Calculated properties

r2SCAN+SOC run on orthorhombic W₅Mo in Cmmm finished: volume = 15.9 Å³ per atom
GGA-PBEsol run on tetragonal SrAu₂ZnSn in I-4m2 finished: energy of formation = -0.52 eV per atom
TM run on cubic LiAg₃HfSe₄ in P-43m finished: hole mass (harmonic mean over directions) = 0.600 m_e
Stillinger-Weber (force field) run on Cd4Hg2Se2TeS3 in C2 finished: lowest optical phonon at the zone centre (negative if imaginary) = 68.10 cm⁻¹
GGA-PBEsol run on Sb2Te3 in I41md (remark: without LO-TO splitting) finished: top optical phonon = 167 cm⁻¹ [experimental value: Sb2Te3 (rhombohedral): highest zone-centre phonon = 165 cm⁻¹ (A1g mode)]
LDA run on SnGeSSe in Pmn21 finished: bulk modulus = 40 GPa
GGA-PBEsol run on orthorhombic KBaTi₂O₆ in Pmm2 finished: elastic Debye temperature = 562.1 K
HSE run on monoclinic HfZr₂TiN₂ in Pm finished: density of states within about 0.2 eV of the Fermi level = 0.348 states/eV per atom
GGA-PBEsol run on Fe8Co2GaSn in I4/mmm finished: density of states within about 0.4 eV of the Fermi level = 1.011 states/eV per atom, spin polarisation near the Fermi level = -7.52 %, shear modulus (Hill average) = 80.85 GPa, Young's modulus (Hill average) = 210.1 GPa, highest zone-centre vibration of the computed cell = 290.8 cm⁻¹, largest spin moment on one atom = 2.590 μB
HSE run on orthorhombic Sc₅AlN₆ in Pmmm finished: density = 4.288 g/cm³, mean distance to the nearest neighbour = 2.185 Å, lattice constant a = 3.120 Å, lattice constant b = 4.453 Å, lattice constant c = 9.358 Å, mean distance from the Al site to its 6 nearest neighbours = 2.158 Å
HSE run on hexagonal AlInO₃ in P6₃/mmc finished: volume = 11.8 Å³ per atom
GGA-PBEsol run on rhombohedral V₂GeO in R3m finished: volume = 11.2 Å³ per atom
PBE0 run on triclinic AuCuInGaTe₂Se₂ in P1 finished: energy of mixing from AuCuInGaTe4 and AuCuInGaSe4 in the I-4 structure = 10.19 meV/atom
LDA run on rhombohedral Rb₂AuF in R-3m finished: hole mass (harmonic mean over directions) = 2.006 m_e
GW (G0W0 from r2SCAN) run on Cs2YScS4 in P-3m1 finished: computed band gap = 3.59 eV
PET-OMat-S+D3(BJ) (machine-learned potential) run on trigonal Ga₅AlN₆ in P31m finished: energy of formation = -0.77 eV per atom
DD-RSH-CAM run on orthorhombic LaGeN₂F in Cmcm, -1.6% uniaxial strain parallel to [100] finished: computed smallest direct gap = 3.365 eV
HISS run on orthorhombic HfMoPt₄ in Pmmm finished: volume = 15.6 Å³ per atom
LDA run on orthorhombic Ta₂WGe₆ in C222 finished: volume = 15.2 Å³ per atom
TASK run on rhombohedral CdCu₂Zn₂Se₅ in R3m finished: density of states within about 0.2 eV of the Fermi level = 0.457 states/eV per atom
PET-OMat-S (machine-learned potential) run on RhPd5 in P4/mmm, -2% biaxial strain in the (100) plane finished: lowest optical phonon at the zone centre (negative if imaginary) = 70.56 cm⁻¹
GGA-PBEsol run on Ni6Ge2Si in P-62m, +1% biaxial strain in the (0001) plane finished: lattice constant a = 6.433 Å, lattice constant c = 2.833 Å, density = 8.593 g/cm³, mean distance to the nearest neighbour = 2.334 Å, shortest distance from Ni to its first shell of neighbours = 2.285 Å, longest distance from Ni to its first shell of neighbours = 2.833 Å
HSE12s+SOC run on tetragonal V₃Mo₅ in P4/mmm, at p = 16 GPa (remark: doubtful: the average over energy may be far from the value at the Fermi level itself, and can even change the other way) finished: density of states within about 0.2 eV of the Fermi level = 0.444 states/eV per atom
r2SCAN+rVV10 run on TaV2Ru3Co3Pt3 in P-1 finished: volume = 13.1 Å³ per atom